Computed values

a shorted capacitor of wurtzite AlN (0001) between RuO2-ended SrRuO3(001) electrodes, 8 cation planes thick, cubic perovskite SrRuO3 strained to fit the film, single domain
functional: LDA on r2SCAN+rVV10 geometries
remark: not checked against measurements; an electrode reconstructed; an interface reacted; sensitive to spin
out-of-plane electric field in the film (negative if it opposes the polarization): -4.5 MV/cm

gaseous BFI, name: fluoroiodoboron
functional: ωB97M-V//ωB97X-D3(BJ)
adiabatic ionization energy: 7.32 eV

gas-phase ion-pair formation e⁻ + Sn(NEtMe)3 → Sn(NEtMe)2⁻ + NEtMe⁺ (rearranged) + e⁻
functional: r2SCAN-D4//ωB97X-D3(BJ)
remark: not checked against measurements
thermochemical threshold energy at 0 K: 5.58 eV

4H-carborundum in P6_3mc, #186, vacancy-F pair (VC–FC), 4H polytype, charge +2, spin 1/2, on the quasi-cubic site of C and the quasi-cubic site of C, about C1 symmetry, nucleus: C with 4 Si at 1.87 to 1.89 Å, 1.87 Å from the atom with the most spin
functional: DD-PBE0 on HSE06 geometries
isotropic ¹³C hyperfine coupling a: 25.0 MHz
axial ¹³C hyperfine coupling b (A∥ = a + 2b): 5.42 MHz
net spin on the atom (in its Voronoi cell): 0.055 electrons